Within PBEsol on r2SCAN+rVV10 geometries, a free film of α-PbO2-type (Pbcn) TiO2 (chemical potential of water -1.0 eV, referenced to the energy of a free H2O molecule at 0 K, from bulk and surface energies alone) (remark: the same calculation in r2SCAN+rVV10 missed its lab check; probably wrong, as the bulk phases come out in the wrong order) is found to have a thickness above which it is more stable than the rutile (P42/mnm) phase (at that phase's density) of 2.4 nm.